Computed values

compound; symmetry; theory; net magnetic moment [μB/atom]
TiFeAs; F-43m; r²SCAN; 0.33
ordered AuI0.75Cl0.25; Cmm2; rev-vdW-DF2; 0.00